First-principles data

| Formula | Symmetry | Case | Functional | Remark | Result | lab value |
|---|---|---|---|---|---|---|
| CsPdRh2Te6 | P-31m, #162 | - | DFT-r2SCAN | - | formation energy -0.54 eV/atom | - |
| HoPaO4 | I41/amd, #141 | - | DD-r²SCANH | 4f levels left out | calculated band gap 5.02 eV | - |
| (110) La3CS2 surface | I4/mmm, #139 | - | r²SCAN+rVV10 | - | surface energy σ 0.66 J/m² | - |
| LaCo | Cmcm, #63 | - | DFT-r2SCAN | - | net spin moment 0.00 μ_B/atom | - |
| Pb2Lu2O7 | Fd-3m, #227 | - | DD-r²SCANH with spin-orbit coupling | - | calculated band gap 2.72 eV | - |
| Li5Ga2SbSe8 | P-42m, #111 | - | r²SCAN+rVV10 | - | shear modulus G 16 GPa; modulus of elasticity 41 GPa | - |
| Ti4SiB7 | Pmmm, #47 | - | DFT-r2SCAN | the magnetic order is undecided | maximum local magnetic moment 0.17 μ_B; magnetization 0.00 T; modulus of the electron spin polarization P(E_F) 0.00 %; energy change from FM to the most stable non-FM ordering -1 meV per magnetic atom | - |
| (001) V3Ni9Cu3Zn surface | P21/m, #11 | slab: large | DFT-r2SCAN | - | r²SCAN ΔE_ads(H) -0.54 eV; r²SCAN ΔE_ads(S) -1.30 eV; hydrogen adsorption energy minus sulfur adsorption energy with the r2SCAN meta-GGA functional 0.76 eV | - |
| GdZr6TaO16 | P1, #1 | - | DFT-r2SCAN | - | formation energy -3.64 eV/atom | - |
| (111) α-CoV2O6 surface | - | - | r²SCAN+U+rVV10 | - | surface energy σ 0.96 J/m² | - |
| Cu3Sn | Pm-3m | - | DFT-r2SCAN | - | net spin moment 0.00 μ_B/atom | - |
| GaTi4N3 | P63/mmc, #194 | dilute Cu impurity | DFT-r2SCAN | - | dissolution energy of copper 0.53 eV; dissolution energy of copper at saturation 0.53 eV; volume change per Cu solute atom -0.5 Å³; solution enthalpy difference (at saturation minus from the element) 0.00 eV | - |
| CsTiVW7Si18N36 | P-6m2, #187 | - | DFT-r2SCAN | - | net spin moment 0.00 μ_B/atom | - |
| CaPbSb2O7 | Imma, #74 | - | DFT-r2SCAN | - | net spin moment 0.00 μ_B/atom | - |
| grossite (CaAl4O7) | - | - | DFT-HSE06 | - | N_v*K* (electrons, HSE06) 1; HSE06 electron effective mass along the lightest direction 0.42 m0; m_e* (HSE06, heaviest direction) 0.45 m0; minimum same-k energy spacing from the lowest conduction band to the next near the conduction band minimum in HSE06 2.5 eV; assured Fermi surface complexity factor for electrons from HSE06 1; assured m*_DOS,e (HSE06) 0.43 m0 | - |
| Rb2AgSbO4 | P4/mmm, #123 | - | DFT-r2SCAN | - | electronic contribution to the dielectric constant from r2SCAN 4.44 | - |
| Sr2YGa2S6F | P-421m | - | r²SCAN+U ΔSCF, scaled to measurement | in a strongly distorted host | estimated energy of the first Ce³⁺ 4f–5d absorption band 2.84 eV | - |
| YPd2Si | Pnma | (110) surface | DFT-r2SCAN | - | electron work function 3.98 eV | - |
| Ca2Y4O4TeF6 | I4/mmm, #139 | - | G0W0 with spin-orbit coupling | - | calculated band gap 2.51 eV | - |
| (120) Zr14NbAg2Hg2Sn surface | P42/m, #84 | - | r²SCAN+rVV10 | - | surface energy σ 2.01 J/m² | - |
| MnN | I4/mmm, #139 | - | DFT-r2SCAN | - | maximum local magnetic moment 3.36 μ_B; magnetization 0.00 T; modulus of the electron spin polarization P(E_F) 0.00 %; energy change from FM to the most stable non-FM ordering -217 meV per magnetic atom | MnN (θ, tetragonally distorted rocksalt, I4/mmm): ordered moment = 3.3 μB (for Mn, 298 K, neutron powder diffraction) |
| Sc2Si | Pnma, #62 | - | DFT-r2SCAN | - | net spin moment 0.00 μ_B/atom | - |
| Zr2N2Te | P42/nmc, #137 | - | DFT-r2SCAN | - | density ρ 5.71 g/cm3; formation energy ΔE_cp relative to the most competing phases -60 meV atom⁻¹; energy of cohesion 6.29 eV/atom | - |
| (0001) La6WO12 surface | R-3, #148 | - | DFT-r2SCAN | - | non-dissociative H2 adsorption energy with the r2SCAN functional -0.08 eV | - |
| AgCdBeBS4 | I-4, #82 | - | r²SCAN+rVV10 | - | formation energy -0.67 eV/atom | - |
| Ca4Ni3O10 | Pbca, #61 | - | DFT-r2SCAN | - | shear modulus G 78 GPa; modulus of elasticity 203 GPa | - |
| Rb2MgAlGe2 | Pccm, #49 | - | DFT-r2SCAN | - | bulk modulus B_0 20 GPa | - |
| (111) Cu3Au-type PtCu3 surface | - | - | DFT-r2SCAN | - | non-dissociative H2S adsorption energy with the r2SCAN functional -0.61 eV | - |
| RbY10O10 | I4/mmm | - | r²SCAN+rVV10 | - | shear modulus G 23 GPa; modulus of elasticity 59 GPa | - |
| AsS3 | P4132, #213 | - | r²SCAN+rVV10 | no self-trapped carrier was found | STH binding energy 0.00 eV | - |
| Ga2C4H12Te2IBr | P1, #1 | Zn-on-Ga substitution | r²SCAN+rVV10, against HSE06's band edges | - | acceptor energy level E_A measured from the top of the valence band 0.66 eV; deepest defect level measured from the nearest band edge 0.66 eV; defect-related photoluminescence (PL) peak energy 1.20 eV; classical carrier capture barrier ΔE_b 0.80 eV | - |
| La9In3C2 | P-3m1 | - | r²SCAN+rVV10 | - | density ρ 6.51 g/cm3; formation energy ΔE_cp relative to the most competing phases -21 meV atom⁻¹; energy of cohesion 4.87 eV/atom; DOS(E_F) 0.53 per eV per atom | - |